cubic rhenium(VI) oxide by BLYP+U (remark: doubtful) -> N(E) within ~0.2 eV of E_F 0.243 states/eV per atom
copper monoxide (P42/mmc, No. 131) by DFT-r2SCAN -> N(E) within ~0.2 eV of E_F 0.554 states/eV per atom, average Fermi velocity 2.955 10⁵ m/s
InBAs2 (R3m) by DFT-PBEsol -> N(E) within ~0.2 eV of E_F 0.135 states/eV per atom
GeSiCSn (P3m1, No. 156) by DFT-r2SCAN -> N(E) within ~0.2 eV of E_F 0.041 states/eV per atom
Ge3C (C2/m, No. 12), (010) biaxial strain, ε = -1% by r2SCAN+rVV10 -> N(E) within ~0.2 eV of E_F 0.047 states/eV per atom
copper (Fm-3m, No. 225), (110) biaxial strain, ε = +3% by DFT-PBEsol -> N(E) within ~0.2 eV of E_F 0.317 states/eV per atom, average Fermi velocity 10.60 10⁵ m/s
PdIr5Ge2Si (Amm2, No. 38) by DFT-r2SCAN -> N(E) within ~0.2 eV of E_F 0.860 states/eV per atom
TaTiRu2 (P4/mmm) by DFT-r2SCAN (remark: doubtful) -> N(E) within ~0.2 eV of E_F 0.793 states/eV per atom
C15 Laves phase V2Ta by SCAN -> N(E) within ~0.2 eV of E_F 1.286 states/eV per atom
iron monoselenide (P63mc, No. 186) by r2SCAN+rVV10 -> N(E) within ~0.2 eV of E_F 0.901 states/eV per atom, average Fermi velocity 3.054 10⁵ m/s, spin polarisation of the electronic states near the Fermi level -38.70 %, largest local spin magnetic moment μ_spin 2.703 μ_B
C15 Zn2Mg (Fd-3m, No. 227) by DFT-r2SCAN -> N(E) within ~0.2 eV of E_F 0.208 states/eV per atom
RuMoGe2 (P21, No. 4) by rSCAN -> N(E) within ~0.2 eV of E_F 0.629 states/eV per atom